Calculated properties

At the transition-state theory on rev-vdW-DF2//r²SCAN+rVV10 level, the reaction Cu(hfac)2 → C10HCuF12O4* + H* (by C-H scission; Cu(hfac)2 = bis(hexafluoroacetylacetonato)copper) at a full inhibitor layer of (dimethylamino)trimethylsilane (bound by SiMe3(NMe2) → SiC5H14N* + ½ H2; 1.9 per nm²) on clean Ru(0001) (10 Pa gas pressure, 1.57 nm² cell) (remark: not checked against measurements; an unconfirmed saddle; assumes that the H is carried off; the adsorbed precursor is ionized, so this holds only at about one per cell; the inhibitors move aside, over an unknown barrier; with estimated vibrations) shows a log10 of the net rate per site in s⁻¹, ignoring competing reactions (150 °C) of 0.2, a log10 of the net rate per site in s⁻¹, ignoring competing reactions (250 °C) of -0.7 and a log10 of the net rate per site in s⁻¹, ignoring competing reactions (350 °C) of -1.3.
According to r²SCAN+rVV10, the reaction O-H* + SiMe2(nOct)(NMe2) → O-SiMe2(nOct)* + HNMe2 (SiMe2(nOct)(NMe2) = (dimethylamino)dimethyl(octyl)silane) on amorphous HfO2 with 6.7 OH per nm² (2.39 nm² cell) (remark: this method missed its lab check on barriers; a lower path may exist; one patch of a glass that a learned potential made) has a transition-state energy (relative to the separated reactants) of -0.33 eV.